Computed values

adsorbed OH on the rhodium (211) surface already bearing 1.7 methylcyclopentadienyl groups per square nanometer (slab area 1.78 × 10⁻¹⁴ cm² per cell) was studied in RPBE//rev-vdW-DF2 (remark: the same calculation in rev-vdW-DF2 missed its lab check on clean surfaces; the layer has a lower arrangement that the search missed; the clean surface's cell may differ in width), where its coverage-induced change in adsorption energy from the clean surface (positive if weaker) equals -0.07 eV. Within optB88-vdW//rev-vdW-DF2, IrCl(CO)3 adsorbed on Ir(111) precovered with 5.8 CO per nm² (1.03 nm² cell) (remark: the same calculation in rev-vdW-DF2 missed its lab check on clean surfaces; the layer rearranges into a higher form than its reference, and a lower one may exist; it may split as it lands) is found to have a coverage-induced change in adsorption energy from the clean surface (positive if weaker) of 0.85 eV.